DFT results

RPBE//rev-vdW-DF2 run on reaction of adsorbed cyclo[C(CCH)CHCH(O)CHCH] with adsorbed O to adsorbed cyclo[C(CC)CHCH(O)CHCH] and OH on Ru(10-11) finished: Ea relative to separately adsorbed reactants = 1.80 eV
RPBE//rev-vdW-DF2 run on Mo(CH2CHCH2)4 + O → Mo(CH2CHCH2)3 + CH2CH(CH2)O reaction with all species adsorbed on Mo(110) (remark: only an estimate, as no saddle converged) finished: Ea relative to separately adsorbed reactants = 2.54 eV
optB88-vdW//rev-vdW-DF2 run on reaction CoCp(CO)2* + O* → Co(cyclo[CCHCHCHCH])(CO)2* + OH* on Co(0001) (remark: the same calculation in rev-vdW-DF2 missed its lab check) finished: Ea relative to separately adsorbed reactants = 1.33 eV
RPBE//rev-vdW-DF2 run on the reaction Al(CH3)2* + IrCl(CO)3* → Al(CH3)2Cl* + Ir(CO)3* on Al/Ir-terminated IrAl(110) finished: Ea relative to separately adsorbed reactants = 0.26 eV
optB88-vdW//rev-vdW-DF2 run on W(110) surface reaction step N(CH3)2(s) + N2H4(s) → HN(CH3)2(s) + NH2NH(s), with (s) denoting an adsorbed surface species (remark: the same calculation in rev-vdW-DF2 missed its lab check) finished: Ea relative to separately adsorbed reactants = 0.49 eV
r2SCAN+rVV10//rev-vdW-DF2 run on the reaction NH* + O* → OH* + N* on Si-terminated C49-TiSi2(021) (axes a < c < b) (remark: the same calculation in rev-vdW-DF2 missed its lab check; the barrier may be too low, as DFT didn't follow the whole path) finished: Ea relative to separately adsorbed reactants = 1.09 eV
r2SCAN+rVV10//rev-vdW-DF2 run on the reaction CCHCHCHCCH2CH2CO* + O* → CCHCHCHCCHCH2CO* + OH* on Rh(111) (remark: the same calculation in rev-vdW-DF2 missed its lab check; the slab's lower magnetic state isn't used) finished: Ea relative to separately adsorbed reactants = 1.31 eV
r2SCAN+rVV10//rev-vdW-DF2 run on the reaction Al(CH3CH(CH2)CH3)2* + TiCpCl3* → Al(CH3CH(CH2)CH3)2Cl* + TiCpCl2* on Al-terminated Al3Ti(110) (remark: the same calculation in rev-vdW-DF2 missed its lab check; may include the slab's own magnetism; the program warned about an electronic state; a lower minimum lies just before the saddle; the top lies below the separated reactants or products) finished: Ea relative to separately adsorbed reactants = -0.01 eV
RPBE//rev-vdW-DF2 run on H2(ads) + F(ads) → HF(ads) + H(ads) on Si-terminated tetragonal MoSi2(112) finished: Ea relative to separately adsorbed reactants = 1.78 eV
r2SCAN+rVV10//rev-vdW-DF2 run on elementary step SiH4(ads) + Cl(ads) → SiH3(ads) + HCl(ads) on tetragonal WSi2(112) with Si termination (remark: the same calculation in rev-vdW-DF2 missed its lab check) finished: Ea relative to separately adsorbed reactants = 1.55 eV
RPBE//rev-vdW-DF2 run on reaction Ni(EtCp)* + H* → Ni* + EtCpH* on Ni-terminated δ-Ni2Si(100) (axes b < a < c), EtCpH: 1-ethylcyclopentadiene (remark: the saddle is only one stage's, and another may be higher; DFT didn't follow the whole path) finished: Ea relative to separately adsorbed reactants = 0.78 eV
rev-vdW-DF2 run on surface reaction Al(CH3)(ads) + H(ads) → Al(ads) + CH4(ads) on Cu(111) (remark: this method missed its lab check) finished: Ea relative to separately adsorbed reactants = 1.79 eV
optB88-vdW//rev-vdW-DF2 run on CH3C(O)CHCCHC + O → CH2C(O)CHCCHC + OH reaction with all species adsorbed on Ir(111) (remark: the same calculation in rev-vdW-DF2 missed its lab check; the barrier may be too low, as DFT didn't follow the whole path) finished: Ea relative to separately adsorbed reactants = 1.06 eV
rev-vdW-DF2 run on the reaction AlH3* + ScCl3* → AlH3Cl* + ScCl2* on Al/Sc-terminated Al3Sc(111) (remark: this method missed its lab check; the saddle is only one stage's, and another may be higher; DFT didn't follow the whole path; the top lies below the separated reactants or products) finished: Ea relative to separately adsorbed reactants = 0.62 eV
optB88-vdW//rev-vdW-DF2 run on CH3C(CH2)NC + O → CH3C(CH)NC + OH reaction with all species adsorbed on Ni(111) (remark: the same calculation in rev-vdW-DF2 missed its lab check) finished: Ea relative to separately adsorbed reactants = 1.12 eV
RPBE//rev-vdW-DF2 run on formation of MoONCl2* and HCl* from MoONCl3* and H* on the (001) facet of β-Mo2N terminated by both molybdenum and nitrogen (remark: the saddle is mainly another motion than the bond's breaking) finished: Ea relative to separately adsorbed reactants = 2.03 eV
rev-vdW-DF2 run on reaction Ni(acac)* + H* → Ni* + Hacac* on Si-terminated NiSi2(111), Hacac: acetylacetone (enol), acac: acetylacetonate (remark: this method missed its lab check; the barrier may be far too high, as the path may not begin at the reactant's lowest pose; only an estimate, as no saddle converged) finished: Ea relative to separately adsorbed reactants = 1.62 eV
rev-vdW-DF2 run on the reaction Ru(EtCp)* + H* → Ru* + EtCpH* on Al-terminated RuAl(100), EtCpH: 1-ethylcyclopentadiene (remark: this method missed its lab check; the saddle is only one stage's, and another may be higher; a much lower path may exist; DFT didn't follow the whole path) finished: Ea relative to separately adsorbed reactants = 2.62 eV
optB88-vdW//rev-vdW-DF2 run on reaction Ta(N(CH3)2)2N* + H* → Ta(N(CH3)2)N* + HN(CH3)2* on N-terminated ε-TaN(10-11) (remark: the same calculation in rev-vdW-DF2 missed its lab check; the saddle is only one stage's, and another may be higher; DFT didn't follow the whole path) finished: Ea relative to separately adsorbed reactants = 2.29 eV
RPBE//rev-vdW-DF2 run on elementary step TiF4* + AlI2* → AlFI2* + TiF3* on the Al-terminated (110) surface of γ-TiAl finished: Ea relative to separately adsorbed reactants = 0.66 eV
rev-vdW-DF2 run on *H2O + *Cl → *HCl + *OH on the mixed Al/Rh-terminated RhAl(110) surface (remark: this method missed its lab check) finished: Ea relative to separately adsorbed reactants = 1.06 eV